Compound  Space group  System  Method  Result
Ni2Cu4Al9  P-3m1, no. 164  nickel-site cobalt (Co_{Ni}), 1-in-6 replacement  PBEsol  density of states within about 0.4 eV of the Fermi level 0.225 states/eV per atom
Mn2AuC  R-3m, no. 166  -  HSE06  magnetic moment 1.46 μB per atom
ordered Hf0.5Zr0.5STe  Cm, no. 8  freestanding sheet, 1L  HISS  electron affinity 4.85 eV
Co3Ni3In2  Fmmm, no. 69  -  HSE06  calculated band gap 0.00 eV